First-principles data

gas-phase reaction HF + cyclo[OSiH2OSiH2] → HOSiH2OSiH2F, second reactant: a molecular model of a siloxane ring of two Si; surface modeled: silica / transition-state theory with Eckart tunneling on PBE0-D3(BJ)//ωB97X-D3(BJ) (remark: not checked against measurements) / log10 of the high-pressure-limit rate constant (cm³ molecule⁻¹ s⁻¹) at 100 °C: -16.0 / log10 of the high-pressure-limit rate constant (cm³ molecule⁻¹ s⁻¹) at 200 °C: -15.3 / log10 of the high-pressure-limit rate constant (cm³ molecule⁻¹ s⁻¹) at 300 °C: -14.8 / log10 of the high-pressure-limit rate constant (cm³ molecule⁻¹ s⁻¹) at 400 °C: -14.4
Hf₀.₅Zr₀.₅O₂ (polar orthorhombic, No. 29) doped with Gd on 6.25% of cation sites and F on 3.12% of anion sites, stress-free, one Hf₁₅Zr₁₅Gd₂O₆₂F₂ SQS, monodomain, 1 = long axis, 3 = polarization direction with fluorite as the nonpolar reference / DFT (r2SCAN) (remark: not checked against measurements) / piezoelectric strain coefficient d33: -1.9 pm/V / piezoelectric strain coefficient d31: -3.6 pm/V / piezoelectric strain coefficient d32: -2.3 pm/V / piezoelectric strain coefficient d15: -3.6 pm/V / piezoelectric strain coefficient d24: 7.8 pm/V / effective thin-film piezoelectric constant d33,f, clamped in plane, along c: -3.63 pm/V